DFT results

tungsten at the Σ5 (001) twist grain boundary in face-centered cubic iridium, one segregated atom for every 0.74 nm² of boundary / RPBE (remark: the same calculation in r2SCAN missed its lab check) / solute binding energy at the most stable site relative to a substitutional site in bulk Ir, negative if bound -0.19 eV